compound & symmetry & method & net magnetization [μB/atom] \\
\hline
CaGeSb$_{2}$ & P4/mmm, #123 & DFT-r2SCAN & 0.00 \\
ordered Cs$_{0.5}$Rb$_{0.5}$Cl & Pmma, #51 & r2SCAN+rVV10 & 0.00 \\